DFT results

UVO5 (space group Pbcm) by r2SCAN+U => mean U Bader volume 14.9 Å^3, mean V Bader volume 6.6 Å^3, mean O Bader volume 14.2 Å^3
KY2CuS4 (space group Cmcm) by r2SCAN => mean K Bader volume 19.9 Å^3, mean Y Bader volume 14.5 Å^3, mean Cu Bader volume 13.5 Å^3, mean S Bader volume 29.9 Å^3
ScTi2Ir3 (space group P4/mmm) by r2SCAN => mean Sc Bader volume 10.1 Å^3, mean Ti Bader volume 8.7 Å^3, mean Ir Bader volume 21.9 Å^3
T-Mg3Mn2Al18 by r2SCAN => mean Mg Bader volume 7.0 Å^3, mean Mn Bader volume 20.6 Å^3, mean Al Bader volume 17.2 Å^3